DFT results

ThCr2Si2-type Ir₂LaSi₂; r²SCAN; total magnetic moment per atom 0.00 μB/atom
Ca2GaH2 in I4/mmm; r2SCAN+rVV10 (remark: the magnetic order is undecided); total magnetic moment per atom 0.20 μB/atom
K₂TiB₂O₆ in R3̄m, no. 166; HSE06; calculated E_g (direct) 3.67 eV; crystal density 3.07 g/cm³; decomposition energy (negative if stable) 23 meV per atom
SnPd in Pm3̄m, no. 221, wavelength: 633, thickness: 10; PBE, for the best-conducting or the mean polarisation; lowest plasmon energy for the electric field along the most conductive direction or averaged over directions 10.57 eV
Ta₃KS₆ in P6̄2m, no. 189; r2SCAN+rVV10; ΔE_f -1.37 eV atom⁻¹
TaIn₂HgSe₂ in P6̄m2, no. 187; r2SCAN+rVV10; frequency of the softest optical mode at the Brillouin-zone center -8 cm-1; maximum zone-center phonon frequency without the nonanalytic correction 291 cm-1
TaTe₄ (tantalum tetratelluride) in P4/ncc, no. 130; r2SCAN+rVV10; crystal density 7.75 g/cm³; decomposition energy (negative if stable) -21 meV per atom; energy of cohesion 3.97 eV atom⁻¹; electronic density of states at the Fermi level N(E_F) 0.15 per eV per atom
ZrLuGe in P4/nmm, no. 129; anisotropic Eliashberg theory in PBEsol; T_c (aniso. Eliashberg) 0.7 K
Ca3Hg4Po in R-3m; GGA-PBEsol; crystal density 8.63 g/cm³; electronic density of states at the Fermi level N(E_F) 0.35 per eV per atom
ordered MnI₁.₅Br₀.₅ in P3m1, no. 156; r2SCAN+rVV10 (remark: the magnetic order is undecided); total magnetic moment per atom 0.00 μB/atom
PtGeS in Pca21; r²SCAN; mean LO-phonon energy E_LO 30 meV; ε_∞ (polaron model input) 15.82; total (electronic + ionic) dielectric constant used for polaron modeling 20.8
Ti₂NH in P3m1, no. 156; phonons alone in r2SCAN, at 300 K; mean free path of conduction electrons at 300 K with the r2SCAN meta-GGA 13.5 nm
HfHg in P4/mmm; r²SCAN; maximum local moment m_max 0.41 Bohr magnetons; saturation magnetisation μ_0M_s 0.18 T; absolute spin polarisation at the Fermi level 22 %; min(E_non-FM) − E_FM 6 meV per magnetic atom
Al₂NiY in Cmcm, no. 63; r2SCAN+rVV10; cell volume per atom 17.6 Å³/atom
InTeBr in P2₁/c, no. 14; G0W0 with spin-orbit coupling; calculated E_g 2.80 eV
BeCu₂F₆ in Pnma, no. 62; PBEsol, of the electrons alone, at long wavelengths; refractive index 1.999; refractive index anisotropy (Δn) 0.507
LiCoNbSe4 in R3m; r²SCAN; crystal density 5.92 g/cm³; energy of cohesion 4.09 eV atom⁻¹; electronic density of states at the Fermi level N(E_F) 0.505 per eV per atom
Mg3In in Fm-3m; r2SCAN, harmonic; min. optical phonon freq. at Γ (DFT-r2SCAN, neg. if imag.) 122 cm-1; r2SCAN frequency of the highest-lying Γ phonon before the LO-TO correction 234 cm-1; DFT (r2SCAN) frequency of the lowest-lying period-doubling lattice mode (imaginary taken as negative) -49 cm-1; frequency of the strongest phonon instability calculated with r2SCAN (imaginary shown as negative, 0 if no mode is unstable) -49 cm-1; maximum phonon wavenumber at the r2SCAN level 255 cm-1
AlSbO₃ in P3̄1m, no. 162; r2SCAN+D4; ΔE_f -2.39 eV atom⁻¹
Y2PtSe2 in P-3m1; r²SCAN; optical dielectric constant 8.96; wavenumber of the softest optical phonon 58 cm-1; max. Gamma-point phonon frequency (incl. LO/TO splitting) 234 cm-1; largest principal refractive index 3.20; average Born effective charge of Pt -1.91 e
Na3Sc(BO3)2 in Pnnm; r²SCAN; optical dielectric constant 2.78; frequency of the softest optical mode at the Brillouin-zone center -132 cm-1; max. Gamma-point phonon frequency (incl. LO/TO splitting) 1418 cm-1
ReIrSi2 in P21; r²SCAN; cell volume per atom 13.7 Å³/atom
CoScSi₃ in Cmmm, no. 65; GGA-PBE; crystal density 4.09 g/cm³; decomposition energy (negative if stable) 9 meV per atom; energy of cohesion 5.17 eV atom⁻¹; electronic density of states at the Fermi level N(E_F) 0.48 per eV per atom
Au₄SrRb in P6/mmm, no. 191; r²SCAN; crystal density 9.50 g/cm³; energy of cohesion 3.25 eV atom⁻¹; electronic density of states at the Fermi level N(E_F) 0.248 per eV per atom
AuSbTe in Pca2₁, no. 29; HSE06 with spin-orbit coupling; valley splitting Δ_v of the valence band edge at the HSE06 level 0.000 meV; HSE06+SOC band gap indirectness (E_dir − E_g) 0.13 eV
AlNiCe in P6̄2m, no. 189; r²SCAN; ΔE_f -0.55 eV atom⁻¹
SnHfO₄ in Pnc2, no. 30; a calculation of effective masses (r2SCAN on HSE06's structure, without spin-orbit coupling); effective hole mass m_h* along the direction of smallest mass 1.17 m₀; hole effective mass in the heaviest direction 9.93 m₀; separation ΔE between the top valence band and the next lower band at the hole band edge 0.11 eV; closest approach in energy of the next band to the lowest conduction band in the vicinity of the CBM 2.14 eV; smallest energy separation to the next band among states near the valence band maximum 0.03 eV
ZnCu₂SiO₄ in C222, no. 21; HSE06; calculated E_g 2.64 eV
Na2O2 in P42/mnm; r2SCAN+rVV10; calculated E_g 2.51 eV
breithauptite (nickel monoantimonide) in P6₃/mmc, no. 194; r²SCAN; total magnetic moment per atom 0.00 μB/atom
NaGeBO₄ in R3c, no. 161; HSE06; calculated E_g 5.19 eV
BaLiBr₃ in Cmcm, no. 63; r²SCAN; cell volume per atom 29.2 Å³/atom